When a Ga atom (bonded to 5 O; to 4 O without the defect; 3.94 Å from the defect) at interstitial H (charge +1; as a hydroxyl; nearest metals Ga at 2.4 Å, Zn at 2.4 Å, Ga at 2.6 Å, Ga at 3.1 Å and Ga at 3.3 Å) in amorphous Ga-Zn-O with Ga:Zn = 2:1 is calculated with LAK on r²SCAN geometries (remark: such values missed their lab check; a learned potential made the glass), the quadrupole coupling C_Q of ⁷¹Ga is -18.5 MHz.